{"formula": "TiTaMo2O6", "sg": "R3", "xc": "r2SCAN meta-GGA", "E_f [eV/atom]": -2.22}
{"formula": "In2GeS", "sg": "R-3m", "xc": "DFT (PBEsol)", "E_f [eV/atom]": -0.16}
{"formula": "Nb2Ni3Co", "sg": "R-3m", "xc": "MACE-MPA-0 (machine-learned potential)", "E_f [eV/atom]": -0.18}
{"formula": "Ca2LaNbO6", "sg": "I4/m", "xc": "r²SCAN+rVV10", "E_f [eV/atom]": -3.21}
{"formula": "TiMnRu2", "sg": "P4/mmm", "xc": "HSE06 hybrid DFT", "E_f [eV/atom]": -0.54}
{"formula": "Y2GeSi2", "sg": "Immm", "xc": "HSE06 hybrid DFT", "E_f [eV/atom]": -0.77}
{"formula": "CaLa2ZrO6", "sg": "R3", "xc": "SevenNet-l3i5 (machine-learned potential)", "E_f [eV/atom]": -3.34}
{"formula": "HfTaNbIr", "sg": "F-43m", "xc": "HSE06 hybrid DFT", "E_f [eV/atom]": -0.50}
{"formula": "Sr4Mg2SbAs3", "sg": "Cm", "xc": "WC", "E_f [eV/atom]": -1.14}
{"formula": "Sn3S2Se", "sg": "Immm", "xc": "optB88-vdW", "E_f [eV/atom]": -0.61}
{"formula": "AgIn3Sb2Te2", "sg": "P-4m2", "xc": "optB86b-vdW", "E_f [eV/atom]": -0.12}
{"formula": "La6In2NO", "sg": "Fm-3m", "xc": "HSE06 hybrid DFT", "remark": "doubtful: it includes the strain energy of another functional's geometry", "E_f [eV/atom]": -1.29}